r2SCAN+rVV10 gives the (110) surface plane of monoclinic strontium tungstate (SrWO4) [P21/c, No. 14] a surface formation energy of 0.65 J m⁻².
r2SCAN meta-GGA gives tetragonal BiCu3S4 [I-42m, No. 121] a lowest E_f (antisite pair) of 0.78 eV.
r2SCAN+U, scaled to measurement gives rhombohedral CaGe(BO3)2 [R-3, No. 148] a r²SCAN+U emission energy Eem of Mn²⁺ of 2.33 eV.
HSE06 hybrid DFT predicts that Li2SiF6 [P321] has a calculated smallest valence-to-conduction band separation at the same k-point of 11.14 eV.
r2SCAN meta-GGA gives the orthorhombic platinum monogermanide (001) surface a surface formation energy of 1.10 J m⁻².
r2SCAN+rVV10 gives PbFCl-type praseodymium oxychloride [P4/nmm, No. 129] a crystal density of 5.66 g/cc and an energy relative to competing phases of -210 meV/atom.
r2SCAN meta-GGA predicts that ThPt2Si2 [P4/nmm] has a formation energy from the elements of -1.19 eV/atom.
r2SCAN meta-GGA gives the tetragonal NbPt8 (301) surface [I4/mmm, No. 139] a surface formation energy of 1.87 J m⁻².
HSE06 hybrid DFT predicts that hexagonal LuGaO3 [P63cm, No. 185] has an electron Fermi-surface complexity factor calculated with the HSE06 hybrid functional of 1, a smallest principal electron effective mass (HSE06) of 0.36 mₑ, an effective mass m* of electrons along the axis of largest mass from the HSE06 hybrid functional of 0.40 mₑ, a minimum same-k energy spacing from the lowest conduction band to the next near the conduction band minimum in HSE06 of 1.13 eV, an assured Fermi surface complexity factor for electrons from HSE06 of 1 and an assured HSE06 electron DOS effective mass of 0.37 mₑ.
HSE06 hybrid DFT gives monoclinic Cu2GaS3 [Cc, No. 9] a volume per atom of 18.6 Å³ per atom.
r2SCAN+rVV10 predicts that orthorhombic ZrGe2O6 [Pbcn, No. 60] has a K0 of 237 GPa.
r2SCAN meta-GGA gives orthorhombic Zr3RuO [Cmcm, No. 63] a shear modulus of 74 GPa and an elastic modulus (E) of 193 GPa.